Calculated properties

At the TASK level, an N vacancy close to the SiO2/GaN interface for the two polar orientations of GaN (GaN (0001) Ga-face against SiO2, interface 1, 1.3 Å into GaN, site bonded to 4 Ga) (remark: one site in one model; shallow levels aren't counted; the defect moves or rebonds away from this site; includes a wider rearrangement of the stack) shows an equilibrium charge state with EF = E_VBM of GaN of 3 e and a stable charge state at the CBM of GaN of -1 e.